crystal	symmetry	functional	result	experiment
CsRb2Re4Te10Tl	R3, No. 146	r2SCAN+rVV10	crystallographic density D_x 6.41 g/cm3; decomposition energy ΔE_d (compound minus competing phases) 29 meV/atom; cohesive energy per atom 3.90 eV/atom	-
sodium silver copper oxide Na3AgCu4O8	C2/m, No. 12	r2SCAN+U	crystallographic density D_x 5.04 g/cm3; decomposition energy ΔE_d (compound minus competing phases) 22 meV/atom	-
Rh2B	P42/mnm	HSE06	crystallographic density D_x 9.93 g/cm3; decomposition energy ΔE_d (compound minus competing phases) 152 meV/atom	-
beryllium arsenide	P42/nmc, No. 137	r²SCAN	crystallographic density D_x 3.96 g/cm3; decomposition energy ΔE_d (compound minus competing phases) 13 meV/atom; cohesive energy per atom 3.60 eV/atom	-
K3W2O7	I4/mmm	r2SCAN+rVV10	crystallographic density D_x 6.13 g/cm3; decomposition energy ΔE_d (compound minus competing phases) 16 meV/atom; cohesive energy per atom 5.66 eV/atom; total density of states (TDOS) at E_F 0.30 per eV per atom	-
S2SeZr	P21/m, No. 11	r2SCAN+rVV10	crystallographic density D_x 4.49 g/cm3; decomposition energy ΔE_d (compound minus competing phases) -4 meV/atom; cohesive energy per atom 5.10 eV/atom	-
(SF3)(BF4)	P213	r2SCAN+rVV10	crystallographic density D_x 1.73 g/cm3; decomposition energy ΔE_d (compound minus competing phases) 35 meV/atom; cohesive energy per atom 4.05 eV/atom	-
cesium yttrium manganese selenide CsYMnSe3	Cmcm, No. 63	r2SCAN+rVV10	crystallographic density D_x 4.70 g/cm3; decomposition energy ΔE_d (compound minus competing phases) -8 meV/atom; cohesive energy per atom 4.48 eV/atom	-
antifluorite diberyllium boride	-	r²SCAN	crystallographic density D_x 2.01 g/cm3; cohesive energy per atom 4.54 eV/atom; total density of states (TDOS) at E_F 0.239 per eV per atom	density 1.89 g/cm³ (theoretical density)
rubidium tantalum sulfide RbTaS2	P63/mmc, No. 194	r²SCAN	crystallographic density D_x 6.55 g/cm3; decomposition energy ΔE_d (compound minus competing phases) 108 meV/atom; cohesive energy per atom 4.92 eV/atom	-
titanium technetium nitride TiTcN	P4/mmm, No. 123	r²SCAN	crystallographic density D_x 7.92 g/cm3; cohesive energy per atom 6.52 eV/atom; total density of states (TDOS) at E_F 0.404 per eV per atom	-
sodium beryllium phosphide NaBeP	P4/nmm, No. 129	r2SCAN+rVV10	crystallographic density D_x 2.24 g/cm3; decomposition energy ΔE_d (compound minus competing phases) 20 meV/atom; cohesive energy per atom 3.42 eV/atom	-